Calculated properties

formula  space group  system  functional  remark  surface energy [J/m2]
Ni2ZnAl2  P-3m1  (0001) surface, 14.6 Å film  MS-PBEl  doubtful: it includes the strain energy of another functional's geometry  1.73